At the r²SCAN level, an O atom (bonded to 4 Zn; 3.15 Å from the defect) at an O vacancy holding two H (charge +2; as one H on metal and a hydroxyl; the missing O was bonded to 4 Zn; nearest metals Zn at 1.9 Å, Zn at 2.0 Å, Zn at 2.4 Å, Zn at 2.7 Å and Zn at 3.5 Å) in gallium zinc oxide (amorphous, 1 Ga per 5 Zn) (remark: such values missed their lab check; a learned potential made the glass) shows a nuclear quadrupole coupling constant C_Q of ¹⁷O of -2.57 MHz and an EFG asymmetry parameter η of 0.79.

At the RPBE//rev-vdW-DF2 level, the reaction CH4* → CH3* + H* on Al-terminated γ-TiAl(110) precovered with 4.4 Al(CH3) per nm² (surface cell area 1.37 nm²) shows a reverse Ea relative to isolated adsorbed products of 1.16 eV, a transition-state energy referenced to the vapor-phase reactant of 2.25 eV and a difference in gas-referenced transition-state energy between the covered and clean surfaces (covered − clean) of 0.44 eV.

According to harmonic transition-state theory on RPBE//rev-vdW-DF2, the reaction Zr(N(CH3)2)3(Cp)* → Zr(cyclo[CCHCHCHCH])(N(CH3)2)3* + H* on Si-terminated ZrSi2(021) (axes c < a < b) has a log10 kb (s⁻¹ per site, unit coverages) at 300 °C of 0.6 and a reactive sticking coefficient at 300 °C (log10) of -23.0.

At the r²SCAN level, Ag on Zn's site next to F on O's site in wurtzite ZnO (P63mc) (charge 0, atom: O with 3 Zn at 1.91 to 1.93 Å and 1 Ag at 2.23 Å, 2.2 Å from the defect) shows a ground-state q_Bader(O) of -1.23 e and a change in O Bader charge relative to the perfect crystal of 0.04 e.

According to ωB97M-V/SMD//B3LYP-D4, the aqueous cleavage of the Si-N bond of Si(NH2)(OH)2-NH2 (a cluster model of silicon nitride) by H2F3⁻ (3 further explicit waters, etchant at 1 mol/L, associative path) (remark: this method missed its lab check) has a ΔEel(separated reactants → reactant complex) of -79.3 kJ mol⁻¹, a ΔEel(separated reactants → TS1, Si–F formation + H transfer) of -54.1 kJ mol⁻¹, a ΔEel (separated reactants → INT1 adduct) of -122.2 kJ mol⁻¹, an electronic energy of the second intermediate (adduct) relative to the isolated reactants of -129.2 kJ mol⁻¹, an electronic energy of TS2 (Si-N bond cleavage and H transfer) relative to the separated reactants of -94.5 kJ mol⁻¹ and a ΔEel(separated reactants → product complex) of -147.1 kJ mol⁻¹.

At the transition-state theory on r2SCAN+rVV10 level, Y/W(110) (single adatom) (remark: this method missed its lab check on barriers) shows an adatom hop rate per path along the easy diffusion direction at 25 °C of 2.5e+07 s⁻¹, an adatom hop rate per path along the easy diffusion direction at 100 °C of 2.4e+08 s⁻¹, an adatom hop rate per path along the easy diffusion direction at 250 °C of 3e+09 s⁻¹ and an adatom hop rate per path along the easy diffusion direction at 400 °C of 1.3e+10 s⁻¹.

At the GGA-PBEsol level, a single Ni adatom at a type-A step edge (square microfacet) of Au(111) shows a step attachment energy at the ascending step edge, relative to the terrace (negative if bound to the step) of -0.960 eV.

At the HISS level, W substituting for Hf near the interface of amorphous HfO2 on single-layer WSe2 (2.7 Å into the amorphous HfO2 from interface 1, at a site bonded to 7 O, Fermi level at the VBM of monolayer WSe2, against bcc W and hcp Hf) (remark: one site in one model; a hybrid's energy for a metal is a doubtful reference; not checked against measurements) shows a formation energy, charge state +2 of 4.75 eV, a formation energy, charge state +1 of 5.16 eV and a formation energy, charge state 0 of 6.46 eV.

According to r²SCAN, an In atom (bonded to 4 O; 3.74 Å from the defect) at an O vacancy holding one H (charge +1; as H on metal; the missing O was bonded to 2 Ga and 1 Zn; nearest metals Ga at 1.8 Å, Zn at 2.2 Å, Ga at 2.9 Å, Zn at 3.1 Å and Zn at 3.2 Å) in amorphous indium gallium zinc oxide with an atomic ratio of In:Ga:Zn = 1:1:2 (remark: not checked against measurements; a learned potential made the glass; includes a lasting rearrangement of the glass; without the cell's charged background, about 0.2 eV higher per unit of positive charge; with the core hole its sign may differ) has an initial-state indium 1s core-electron binding energy minus its mean value in the film without defects of 0.58 eV and an initial-state ΔBE(In 1s) vs. the same atom without the defect of 0.14 eV.

According to B3LYP-D4/C-PCM, intermediate 1 in the scission of the Ge-Si bond of SiGe (cluster model Ge(SiH3)2(OH)-SiH3) by the NH2O⁻ anion in an aqueous medium (3 further explicit waters, etchant at 1 mol/L, associative path; at this point: adduct) has a germanium–silicon separation along the bond to the leaving group of 2.390 Å.

At the RPBE//r2SCAN+rVV10 level, the reaction Ti(OiPr)4 → Ti(OiPr)3* + OiPr* (dissociative adsorption) on bare ZrO2(-111) in the monoclinic phase (1.33 nm² supercell) (remark: r2SCAN+rVV10 missed its lab check on barriers; a higher saddle may lie on the way; the saddle covers only a later part of the step; the saddle covers only part of the step) shows a reverse activation energy of 0.50 eV.

According to PBEsol ΔSCF on r2SCAN+rVV10 geometries, a surface Ir atom (bonded to H and 9 Ir, and to C of the adsorbate; 0.1 Å above the adsorbate-free surface's top heavy atom) beside reacted dicobalt hexacarbonyl tert-butylacetylene (split into C10H9Co2O4 (on Ir), 2 × CO (on Ir) and H (on Ir)) on clean Ir(111) (adsorbed at a surface density of 0.63 × 10¹⁴ per cm²) (remark: its lab check passed, but had no case like this; other products may be lower) has an Ir 4f7/2 binding energy (referenced to the Fermi level, calibrated to one measured line) of 60.55 eV and an EB(Ir 4f7/2) − EB(substrate Ir 4f7/2) of -0.25 eV.

At the r2SCAN on HSE06 geometries level, the sulfur-carbon pair (S_O–C_O) in monoclinic HfO2 (charge -1, spin 1/2, on the O site with 4 Hf at a mean 2.20 Å and the O site with 3 Hf at a mean 2.08 Å, about C1 symmetry, nucleus: O with 4 Hf at 2.12 to 2.31 Å, 2.76 Å from the atom with the most spin) (remark: this charge is never the stable one; in a test radical the isotropic part was over 25% off the all-electron value) shows an a_iso(¹⁷O) of -5.37 MHz and an axial component of the ¹⁷O hyperfine tensor, (A∥ − A_iso)/2 of -2.10 MHz.

According to DD-RSH-CAM, tungsten substituting for aluminum in ordered In0.5Al0.5P (P-4m2, #115) has a dNN(W–P) at q = +2 of 2.33 Å, a magnitude of the W displacement from its lattice site for defect charge +2 of 0.01 Å, a dNN(W–P) at q = 0 of 2.37 Å, a magnitude of the W displacement from its lattice site for defect charge 0 of 0.01 Å, a dNN(W–P) at q = -1 of 2.35 Å and a magnitude of the W displacement from its lattice site for defect charge -1 of 0.02 Å.

At the HSE level, an interstitial nitrogen atom in ordered Mg0.5Zn0.5Se (P-4m2, #115) (ordered alloy, elemental reference states for all atomic chemical potentials) (remark: a lower state may be missing; not checked against measurements) shows a formation energy ΔEf with the Fermi level at the center of the bandgap of 3.54 eV, a preferred defect charge q with the electron chemical potential at mid-gap of 0.00 e, a formation energy in the +1 charge state with the Fermi level at the valence band maximum of 2.53 eV, a formation energy in the 0 charge state with the Fermi level at the valence band maximum of 3.54 eV and a formation energy in the -1 charge state with the Fermi level at the valence band maximum of 5.08 eV.

According to LDA, polar orthorhombic (Pca21) ZrO2 with Al on 3.12% of the cation sites and H on 1.56% of the anion sites (cell and ions relaxed to zero stress, single Zr31AlO63H SQS cell) (remark: not checked against measurements) has a cell parameter a of 5.209 Å, a b-axis lattice parameter of 5.003 Å and a lattice constant c of 5.013 Å.